DFT results

formula, space group, case, method, formation energy of a vacancy of the most electronegative species [eV], change in total cell magnetization due to one vacancy [μB]
Rh3Mg5, No. 139, neutral Rh monovacancy (V_Rh), r2SCAN meta-GGA, 1.52, 0.00